PET-MAD-S 1.6 (machine-learned potential) gives Ga3AlSb2As2 (Cm) an arithmetic mean of the Voigt and Reuss shear moduli of 32.74 GPa and a Hill Young's modulus EH of 82.11 GPa.

PBE gives cubic GeS (Fm-3m) an arithmetic mean of the Voigt and Reuss shear moduli of 49.42 GPa, a Hill Young's modulus EH of 117.7 GPa, a C11 of 170.3 GPa, a C12 of 10.20 GPa and a C44 of 35.41 GPa.

PET-MAD-S 1.6 (machine-learned potential) gives Sn2CGe (R3m) an arithmetic mean of the Voigt and Reuss shear moduli of 37.25 GPa, a Hill Young's modulus EH of 95.36 GPa, a C11 of 120.8 GPa, a C12 of 39.94 GPa, a C13 of 43.41 GPa and a C33 of 161.8 GPa.

PET-OMat-S (machine-learned potential) predicts that Au3PS3 (R3c) has an arithmetic mean of the Voigt and Reuss shear moduli of 7.57 GPa, a Hill Young's modulus EH of 20.99 GPa, a C11 of 41.35 GPa, a C12 of 29.88 GPa, a C13 of 24.90 GPa and a C33 of 37.07 GPa.

PBE predicts that CsKPtCl3Br3 (R3m) (cell parameters taken from CsRbPtCl3Br3) has an arithmetic mean of the Voigt and Reuss shear moduli of 4.05 GPa, a Hill Young's modulus EH of 10.25 GPa, a C11 of 12.58 GPa, a C12 of 4.59 GPa and a C13 of 3.83 GPa.

MACE-MPA-0 (machine-learned potential) predicts that NaIn2 (I4/mmm) has an arithmetic mean of the Voigt and Reuss shear moduli of 9.06 GPa, a Hill Young's modulus EH of 24.01 GPa, a C11 of 35.84 GPa, a C12 of 14.05 GPa, a C13 of 18.45 GPa and a C33 of 33.05 GPa.

PET-OMAD-S (machine-learned potential) gives AlGa3Bi4 (P-43m) an arithmetic mean of the Voigt and Reuss shear moduli of 17.36 GPa, a Hill Young's modulus EH of 45.47 GPa, a C11 of 54.30 GPa, a C12 of 32.49 GPa and a C44 of 23.71 GPa.

r2SCAN predicts that Ba2Si (Fm-3m) has an arithmetic mean of the Voigt and Reuss shear moduli of 11.87 GPa, a Hill Young's modulus EH of 30.32 GPa, a C11 of 50.90 GPa, a C12 of 8.53 GPa and a C44 of 7.89 GPa.

PBE gives Ca4CSeI2 (C2/m) an arithmetic mean of the Voigt and Reuss shear moduli of 21.96 GPa, a Hill Young's modulus EH of 54.01 GPa, a Voigt-Reuss-Hill Poisson ratio ν_VRH of 0.230, a longitudinal wave speed cL in a polycrystal of 4.091 km/s and a speed of sound (shear waves, polycrystal) of 2.424 km/s.

r2SCAN gives In2PAs (Pmn21) an arithmetic mean of the Voigt and Reuss shear moduli of 31.60 GPa, a Hill Young's modulus EH of 81.21 GPa, a Voigt-Reuss-Hill Poisson ratio ν_VRH of 0.285, a Vickers hardness (empirical model) of 4.772 GPa and a longitudinal wave speed cL in a polycrystal of 4.519 km/s.

MACE-MPA-0 (machine-learned potential) gives CdZnSc4O8 (F-43m) an arithmetic mean of the Voigt and Reuss shear moduli of 58.05 GPa, a Hill Young's modulus EH of 153.5 GPa, a C11 of 195.0 GPa, a C12 of 118.4 GPa, a C44 of 76.72 GPa and a Voigt-Reuss-Hill Poisson ratio ν_VRH of 0.322.

rigid-ion Morse (force field) predicts that FeAlO3 (R32) (remark: not the ground state) has an arithmetic mean of the Voigt and Reuss shear moduli of 126.8 GPa, a Hill Young's modulus EH of 325.9 GPa, a C11 of 437.0 GPa, a C12 of 177.2 GPa, a C13 of 157.6 GPa and a C33 of 421.1 GPa.